Task: estimate the ωB97M-V/SMD//B3LYP-D4 result for the aqueous SiH3-H + H2O reaction (Si–H cleavage assisted by NH3) (3 additional explicit water molecules, 1 M etchant, associative mechanism) (remark: this method missed its lab check).
Answer: ΔG(separated reactants → reactant complex) at 25 °C 26.8 kJ/mol, Gibbs free energy of the first transition state (Si-O bond formation and H transfer) relative to the separated reactants at 25 °C 75.7 kJ/mol, free-energy difference at 25 °C (first intermediate, an adduct, minus separated reactants) 70.2 kJ/mol, Gibbs free energy of the second intermediate (bond cleaved, new group on the central atom) relative to the separated reactants at 25 °C 81.7 kJ/mol and product-complex free energy at 25 °C, referenced to the free reactants -33.5 kJ/mol

Task: estimate the LC-ωPBE-D3(BJ)/SMD//B3LYP-D4 result for the H3O⁺-assisted aqueous hydrolysis of the Ga-O bond in the Ga silicate cluster Ga(OH)2(H2O)-OSi(OH)3 (extra explicit H2O: 3, etchant: 1 mol/L, reaction type: hydrolysis) (remark: this method missed its lab check; includes the metal's uptake of water; the metal may hold too few waters; forms with a further bridge, which can be much lower, were left out).
Answer: ΔG(separated reactants → reactant complex) at 25 °C -1.4 kJ/mol and product-complex free energy at 25 °C, referenced to the free reactants 8.0 kJ/mol

Q: What does ωB97M-V/C-PCM//B3LYP-D4 give for the Si-Si bond of SiH-Si at a corner of an H-terminated ten-atom silicon cluster (a (111) surface model), oxidized by H2O2 in the presence of NH3 in water (stepwise oxidation by 1 molar preassociated etchant with 3 added explicit waters) (remark: this method missed its lab check)?
A: The ΔG(separated reactants → reactant complex) at 25 °C is 34.1 kJ/mol, the Gibbs energy of activation Δ‡G for TS1 measured from the isolated reactants (formation of the Si-O bond, 25 °C) is 69.4 kJ/mol, the ΔG(INT) vs. separated reactants (bond intact, 25 °C) is 50.4 kJ/mol, the Gibbs free energy of TS2 (Si–O bond formation, Si–Si and O–O bond cleavage) relative to the separated reactants at 25 °C is 80.5 kJ/mol and the product-complex free energy at 25 °C, referenced to the free reactants is -423.6 kJ/mol.

Q: What does r2SCAN-D4/SMD//B3LYP-D4 give for HF/H3O⁺-mediated cleavage of the Ti–N bond in aqueous solution (oxidised titanium nitride surface modelled as a TiF3-NHTi(OH)3 cluster) (via initial addition of the incoming ligand to the metal, 1 M etchant as a preformed complex, 3 added explicit waters) (remark: this method missed its lab check; includes the metal's uptake of water; the metal may hold too few waters; forms with a further bridge, which can be much lower, were left out)?
A: The ΔG(separated reactants → reactant complex) at 25 °C is -76.6 kJ/mol, the Gibbs energy of activation Δ‡G for TS1 measured from the isolated reactants (formation of the Ti-F bond, 25 °C) is -61.9 kJ/mol, the G(first intermediate) − G(separated reactants) at 25 °C (intermediate with the bond intact and a new non-water group on the metal) is -72.0 kJ/mol, the ΔG(IM2) relative to isolated reactants (bond unbroken, new metal-bound group other than H₂O, T = 25 °C) is -116.5 kJ/mol, the free energy of the third transition state (Ti-N bond breaking with hydrogen transfer) with respect to the isolated reactants at 25 °C is -84.0 kJ/mol and the product-complex free energy at 25 °C, referenced to the free reactants is -203.2 kJ/mol.

Task: estimate the r2SCAN-D4/SMD//B3LYP-D4 result for the aqueous cleavage of the Cd-Se bond of Cd(OH)(H2O)2-SeH (a cluster model of CdSe) by H3PO4 (3 further explicit waters, etchant at 1 mol/L, direct path with no adduct) (remark: this method missed its lab check; includes the metal's uptake of water; the metal may hold too few waters).
Answer: ΔG(separated reactants → reactant complex) at 25 °C -64.8 kJ/mol, Gibbs energy of the transition state relative to the separated reactants (2 Cd-O bonds form and Cd-Se breaks, 25 °C) -16.0 kJ/mol and product-complex free energy at 25 °C, referenced to the free reactants -25.2 kJ/mol

Q: What does ωB97M-V/SMD//B3LYP-D4 give for aqueous Si-N bond scission in Si(OH)2F-NHSiH3 (a cluster representing silicon nitride) by H3PO4 in the presence of H3O⁺ (3 extra explicit H2O, [preassociated etchant] = 1 M, associative mechanism) (remark: this method missed its lab check)?
A: The ΔG(separated reactants → reactant complex) at 25 °C is 28.1 kJ/mol, the Gibbs energy of activation Δ‡G for TS1 measured from the isolated reactants (formation of the Si-O bond, 25 °C) is 28.2 kJ/mol, the G(adduct intermediate) − G(separated reactants) at 25 °C is 10.7 kJ/mol, the ΔG(TS2, Si–N cleavage + 2 H transfers) vs. separated reactants at 25 °C is 23.2 kJ/mol and the product-complex free energy at 25 °C, referenced to the free reactants is -38.6 kJ/mol.

Q: What does ωB97M-V/C-PCM//B3LYP-D4 give for the H3O⁺ acid hydrolysis of the Si-H bond in Si(SiH3)F2-H in aqueous solution (Si cluster model) (3 additional explicit water molecules, 1 M etchant, associative mechanism) (remark: this method missed its lab check; probably too high, as the hydronium must stay beside the bond)?
A: The ΔG(separated reactants → reactant complex) at 25 °C is 39.4 kJ/mol, the free-energy difference at 25 °C (first intermediate, an adduct, minus separated reactants) is 65.5 kJ/mol, the Gibbs free energy of the second intermediate (adduct) relative to the separated reactants at 25 °C is 90.9 kJ/mol, the ΔG(TS3) vs. separated reactants, Si–H bond breaking with H transfer, T = 25 °C is 115.7 kJ/mol and the product-complex free energy at 25 °C, referenced to the free reactants is -48.8 kJ/mol.

Q: What does ωB97M-V/C-PCM//B3LYP-D4 give for the aqueous cleavage of the Hf-N bond of Hf(OH)3-NHHf(OH)3 (a cluster model of the oxidised surface of a nitride of Hf) by H3PO4 (3 further explicit waters, etchant at 1 mol/L, a path on which the metal first binds the new group) (remark: this method missed its lab check; includes the metal's uptake of water; the metal may hold too few waters; forms with a further bridge, which can be much lower, were left out)?
A: The ΔG(separated reactants → reactant complex) at 25 °C is -201.6 kJ/mol, the Gibbs energy of activation Δ‡G for TS1 measured from the isolated reactants (formation of the Hf-O bond, 25 °C) is -181.3 kJ/mol, the G(first intermediate) − G(separated reactants) at 25 °C (intermediate with the bond intact and a new non-water group on the metal) is -244.2 kJ/mol, the Gibbs energy of the Hf–O bond-forming transition state (TS2) at 25 °C measured from the reactants at infinite separation is -211.7 kJ/mol and the ΔG(IM2) relative to isolated reactants (bond unbroken, new metal-bound group other than H₂O, T = 25 °C) is -268.8 kJ/mol.

Task: estimate the ωB97M-V/SMD//B3LYP-D4 result for the breaking of the Si–F bond in Si(OH)3-F by aqueous OH⁻ (etchant at 1 mol/L, no additional explicit waters, associative path) (remark: this method missed its lab check; with so few waters the separated reactants lie too high, so the etchant seems too reactive).
Answer: ΔG(separated reactants → reactant complex) at 25 °C -66.8 kJ/mol, Gibbs free energy of the first transition state (Si-O bond formation and H transfer) relative to the separated reactants at 25 °C -10.3 kJ/mol, G(adduct intermediate) − G(separated reactants) at 25 °C -73.0 kJ/mol, ΔG of TS2 vs. separated reactants (Si–F cleavage, 25 °C) -49.9 kJ/mol and product-complex free energy at 25 °C, referenced to the free reactants -63.8 kJ/mol

Q: What does LC-ωPBE-D3(BJ)/SMD//B3LYP-D4 give for water-induced Al–P bond scission in aqueous AlCl2(H2O)-PH2 (a molecular model of AlP) (hydrolytic cleavage in neat water with 3 additional explicit waters) (remark: this method missed its lab check; includes the metal's uptake of water; the metal may hold too few waters)?
A: The ΔG(separated reactants → reactant complex) at 25 °C is -10.8 kJ/mol, the free energy of activation for step 1 (hydrogen transfer) relative to the separate reactants at 25 °C is 17.7 kJ/mol, the ΔG(separated reactants → intermediate) at 25 °C (bond intact, no new groups on the metal other than aqua ligands) is -63.5 kJ/mol, the ΔG of TS2 vs. separated reactants (Al–P cleavage, 25 °C) is -61.4 kJ/mol and the product-complex free energy at 25 °C, referenced to the free reactants is -86.1 kJ/mol.

Q: What does ωB97M-V/C-PCM//B3LYP-D4 give for the Si-H bond of Si(OH)3-H oxidized by aqueous H2O2 in the presence of F⁻ (stepwise oxidation by 1 molar preassociated etchant with 3 added explicit waters) (remark: this method missed its lab check)?
A: The ΔG(separated reactants → reactant complex) at 25 °C is -3.0 kJ/mol, the free energy of activation from the separated reactants to the first transition state at 25 °C (Si–O bond formation with 3 hydrogen transfers) is 90.4 kJ/mol, the G(adduct intermediate) − G(separated reactants) at 25 °C is 46.2 kJ/mol and the product-complex free energy at 25 °C, referenced to the free reactants is -445.8 kJ/mol.

Task: estimate the r2SCAN-D4/SMD//B3LYP-D4 result for the aqueous cleavage of the Zr-O bond of Zr(OH)3-OZr(OH)3 (a cluster model of ZrO2) by HF2⁻ (no further explicit waters, etchant at 1 mol/L, a path on which the metal first binds the new group) (remark: this method missed its lab check; includes the metal's uptake of water; the metal may hold too few waters; with so few waters the separated reactants lie too high, so the etchant seems too reactive; forms with a further bridge, which can be much lower, were left out).
Answer: ΔG(separated reactants → reactant complex) at 25 °C -6.8 kJ/mol, Gibbs free energy of the first transition state (Zr-F bond formation and H transfer) relative to the separated reactants at 25 °C -3.4 kJ/mol, G(first intermediate) − G(separated reactants) at 25 °C (intermediate with the bond intact and a new non-water group on the metal) -56.5 kJ/mol, Gibbs energy of the Zr–F bond-forming transition state (TS2) at 25 °C measured from the reactants at infinite separation -39.4 kJ/mol, ΔG(IM2) relative to isolated reactants (bond unbroken, new metal-bound group other than H₂O, T = 25 °C) -109.6 kJ/mol and Gibbs free energy of TS3 (H transfer) relative to the separated reactants at 25 °C -48.1 kJ/mol